DFT results

Within r2SCAN+rVV10 with HSE06 band edges, Pnma GeSe(100) on Pmn21 Cu3AsS4(010) is found to have an E_v(GeSe) - E_v(Cu3AsS4) of 0.348 eV and an E_c(GeSe) - E_c(Cu3AsS4) of 0.710 eV.
In the lab, the interface of TiO2 with CdTe shows a conduction band offset of 0.7 eV (CdTe's edge is the higher, from measured band energies plus literature band gaps, XPS and UPS). F-43m CdTe(100) on P42/mnm TiO2(100), fit 2 was studied in r2SCAN+rVV10 with HSE06 band edges, where its E_v(CdTe) - E_v(TiO2) equals 2.98 eV and its E_c(CdTe) - E_c(TiO2) equals 0.893 eV.
Within r2SCAN+rVV10 with HSE06 band edges, K2PtCl6(100) on a tetragonal HfO2(001) substrate is found to have an E_v(K2PtCl6) - E_v(HfO2) of 0.884 eV and an E_c(K2PtCl6) - E_c(HfO2) of -2.50 eV.
I41/a CaZnF4(112) on Fm-3m CaF2(111) was studied in r2SCAN+rVV10 with HSE06 band edges, where its E_v(CaZnF4) - E_v(CaF2) equals 0.605 eV and its E_c(CaZnF4) - E_c(CaF2) equals -1.06 eV.
AlGaAs2(112) [zincblende (110)] on a Rb2S(110) substrate was studied in r2SCAN+rVV10 with HSE06 band edges, where its E_v(AlGaAs2) - E_v(Rb2S) equals 1.97 eV and its E_c(AlGaAs2) - E_c(Rb2S) equals 0.763 eV.
Within r2SCAN+rVV10 with HSE06 band edges, P21/m PbTi3O7(101) on R-3m RbHoS2(11-20) (remark: 4f levels left out) is found to have an E_v(PbTi3O7) - E_v(RbHoS2) of -1.16 eV and an E_c(PbTi3O7) - E_c(RbHoS2) of -1.02 eV.
Within r2SCAN+rVV10 with HSE06 band edges, Ia-3 Y2O3(110) on Ia-3 Gd2O3(110) (remark: 4f levels left out) is found to have an E_v(Y2O3) - E_v(Gd2O3) of -0.182 eV and an E_c(Y2O3) - E_c(Gd2O3) of 0.105 eV.
Within r2SCAN+rVV10 with HSE06 band edges, InGaO3(0001) on a LaGaO3(110) substrate is found to have an E_v(InGaO3) - E_v(LaGaO3) of -1.72 eV and an E_c(InGaO3) - E_c(LaGaO3) of -3.92 eV.
C2/c SrSiO3(10-1) on P63/mmc Zr2N2S(0001), fit 2 was studied in r2SCAN+rVV10 with HSE06 band edges, where its E_v(SrSiO3) - E_v(Zr2N2S) equals -3.10 eV and its E_c(SrSiO3) - E_c(Zr2N2S) equals 1.92 eV.
Within r2SCAN+rVV10 with HSE06 band edges, SrTiO3(110) on a BaMg2P2(0001) substrate is found to have an E_v(SrTiO3) - E_v(BaMg2P2) of -2.94 eV and an E_c(SrTiO3) - E_c(BaMg2P2) of -1.36 eV.
Sb2Se3(100) on an AgAlSe2(101) substrate was studied in r2SCAN+rVV10 with HSE06 band edges, where its E_v(Sb2Se3) - E_v(AgAlSe2) equals 0.0557 eV and its E_c(Sb2Se3) - E_c(AgAlSe2) equals -0.916 eV.
Within r2SCAN+rVV10 with HSE06 band edges, SiC(110) (F-43m) on a ZrS3(001) substrate is found to have an E_v(SiC) - E_v(ZrS3) of -0.551 eV and an E_c(SiC) - E_c(ZrS3) of -0.294 eV.
Within r2SCAN+rVV10 with HSE06 band edges, SrHBr(001) on a hexagonal MoTe2(0001) substrate is found to have an E_v(SrHBr) - E_v(MoTe2) of -1.92 eV and an E_c(SrHBr) - E_c(MoTe2) of 1.64 eV.
Within r2SCAN+rVV10 with HSE06 band edges, YOF(01-12) on a Sr3Ti2O7(001) substrate, fit 2 is found to have an E_v(YOF) - E_v(Sr3Ti2O7) of -1.48 eV and an E_c(YOF) - E_c(Sr3Ti2O7) of 1.73 eV.
Sr2PdO3(001) on a Th2N2Te(101) substrate, fit 2 was studied in r2SCAN+rVV10 with HSE06 band edges, where its E_v(Sr2PdO3) - E_v(Th2N2Te) equals -1.48 eV and its E_c(Sr2PdO3) - E_c(Th2N2Te) equals -1.50 eV.
Ba2ZnO3(001) on a GaAs(100) substrate was studied in r2SCAN+rVV10 with HSE06 band edges, where its E_v(Ba2ZnO3) - E_v(GaAs) equals -2.55 eV and its E_c(Ba2ZnO3) - E_c(GaAs) equals 0.609 eV.